Simulation summary

## free pair of neutral beryllium and niobium atoms, lowest state identified, spin-unrestricted SCF
scalar-relativistic r²SCAN results
⟨S**2⟩ at r = 0.35 Å: 3.75
⟨S**2⟩ at r = 0.4 Å: 3.75
⟨S**2⟩ at r = 0.45 Å: 0.76
⟨S**2⟩ at r = 0.5 Å: 0.76
⟨S**2⟩ at r = 0.6 Å: 0.76
⟨S**2⟩ at r = 0.7 Å: 0.76

## NO adsorption on clean P4_2/mnm TiO2(110), adsorbed without dissociation, 0.87/nm²
r²SCAN+rVV10 results
remark: not checked against measurements; depends on the slab's thickness
adsorption energy, defined as E(adsorbate/surface) − E(surface) − E(free adsorbate): -0.55 eV